Q: What does r2SCAN give for MgCdSnGeO6 (R3) (+3% biaxial strain parallel to (0001), zero out-of-plane strain)?
A: The direction-averaged hole mass mh (harmonic mean) is 2.128 m₀ and the half-trace of the in-plane stress tensor (compression negative) is 12.60 GPa.

Q: What does PBEsol give for CaCuF4 (I4/mcm) (remark: doubtful)?
A: The direction-averaged hole mass mh (harmonic mean) is 2.504 m₀.

Task: estimate the PBE+D3(BJ) result for 1T-HfSe2 (P-3m1) (biaxially strained by +1.5% in the (0001) plane) (remark: doubtful).
Answer: direction-averaged hole mass mh (harmonic mean) 0.412 m₀

Task: estimate the PBEsol result for YGaAl6N8 (Pm).
Answer: direction-averaged hole mass mh (harmonic mean) 3.140 m₀

Q: What does PBE give for K2PtC2 (P-3m1) (+3% uniaxial strain along [11-20], other dimensions held) (remark: doubtful)?
A: The direction-averaged hole mass mh (harmonic mean) is 0.485 m₀.

Q: What does LDA give for K2SeBr6 (Fm-3m) (under an applied pressure of 2 GPa) (remark: doubtful)?
A: The direction-averaged hole mass mh (harmonic mean) is 0.749 m₀.

Task: estimate the PBEsol result for K2Na2OCl2 (I4/mmm) (remark: doubtful).
Answer: direction-averaged hole mass mh (harmonic mean) 1.450 m₀

Q: What does PBE give for Ge3Si3N8 (Imm2)?
A: The direction-averaged hole mass mh (harmonic mean) is 0.769 m₀.

Task: estimate the r2SCAN result for AgCrMn3O8 (C2/m).
Answer: direction-averaged hole mass mh (harmonic mean) 2.704 m₀ and largest on-site spin moment 2.863 μ_B

Q: What does PBEsol give for LuGaAl2O6 (R3)?
A: The direction-averaged hole mass mh (harmonic mean) is 1.785 m₀.

Q: What does r2SCAN+rVV10 give for SrSnBr4 (P4/nmm) (under an applied pressure of 2 GPa)?
A: The direction-averaged hole mass mh (harmonic mean) is 0.889 m₀.

Task: estimate the PBE result for a sheet of Cd2AsI (remark: doubtful: the gap is so narrow that the bands may be inverted).
Answer: direction-averaged hole mass mh (harmonic mean) 0.056 m₀

Q: What does mBJ give for ScCu3Se3 (R-3) (under an applied pressure of 15 GPa)?
A: The direction-averaged hole mass mh (harmonic mean) is 0.378 m₀.

Task: estimate the AM05 result for ZnSiO3 (C2/m) (-0.75% uniaxial deformation along [010]) (remark: doubtful).
Answer: direction-averaged hole mass mh (harmonic mean) 1.206 m₀

Task: estimate the PBE+D3(BJ) result for ordered Al1.5Ga0.5O3 (Cm) (biaxially strained by -3% in the (010) plane) (remark: doubtful).
Answer: direction-averaged hole mass mh (harmonic mean) 3.897 m₀

Task: estimate the PBEsol result for NaCl-type LiBr (under an applied pressure of 1 GPa) (remark: doubtful).
Answer: direction-averaged hole mass mh (harmonic mean) 0.836 m₀

Q: What does r2SCAN give for Cd5HgS5Se (P3m1) (under an applied pressure of 0.5 GPa)?
A: The direction-averaged hole mass mh (harmonic mean) is 0.351 m₀.

Task: estimate the r2SCAN result for Cd2Hg2ZnTe5 (R3m).
Answer: direction-averaged hole mass mh (harmonic mean) 0.088 m₀

Q: What does PBEsol give for Pb2HfTiO6 (P4mm) (+2% biaxial strain parallel to (001), zero out-of-plane strain)?
A: The direction-averaged hole mass mh (harmonic mean) is 0.567 m₀, the energy relative to the unstrained structure is 10.71 meV atom⁻¹ and the half-trace of the in-plane stress tensor (compression negative) is 6.373 GPa.

Q: What does PBEsol give for Cs2ClBr (P4/mmm)?
A: The direction-averaged hole mass mh (harmonic mean) is 1.017 m₀.

Task: estimate the LAK result for Li2TaNbO6 (R3) (biaxially strained by -2.25% in the (11-20) plane) (remark: doubtful).
Answer: direction-averaged hole mass mh (harmonic mean) 2.041 m₀

Task: estimate the PBEsol result for Y6ScInN8 (C2/m).
Answer: direction-averaged hole mass mh (harmonic mean) 0.528 m₀

Q: What does PBE give for Na3H6TaO7 (R3) (remark: doubtful)?
A: The direction-averaged hole mass mh (harmonic mean) is 4.901 m₀.

Q: What does PBEsol give for ScPb2TaO6 (Pmm2) (remark: doubtful)?
A: The direction-averaged hole mass mh (harmonic mean) is 0.576 m₀.